Calculated properties

Compound  System  Functional  Remark  ΔE‡ relative to the separated reactants [eV]  Activation barrier relative to the adsorbed state [eV]  Transition-state energy difference between the inhibited and uninhibited surfaces (inhibited − uninhibited, each at its best site) [eV]  Reaction energy before product desorption, relative to the separated reactants [eV]
SiOCH, modeled as methylated amorphous SiO₂ with 2.8 Si-CH₃ and 1.4 OH per nm²  reaction O-H* + Ru(tmm)(CO)3 → O-Ru(CO)3(tmm·H)* (Ru(tmm)(CO)3 = tricarbonyl(trimethylenemethane)ruthenium) at a full inhibitor layer of (dimethylamino)dimethyl(octyl)silane (bound by SiMe2(nOct)(NMe2) + H* → SiC10H23* + C2H7N; 0.7 per nm²), 1.45 nm² cell  optB88-vdW//r2SCAN+rVV10  not checked against measurements; one patch of a glass that a learned potential made; the slab may have a lower form  1.89  2.62  1.67  1.06